First-principles data

compound, symmetry, functional, remark, maximum zone-center phonon frequency (no LO-TO splitting) [cm-1]
MgKBN2, "I-4m2, #119", BLYP, without LO-TO splitting, 1625
Al5MoTi2, "Pmmm, #47", GGA-PBEsol, without LO-TO splitting, 369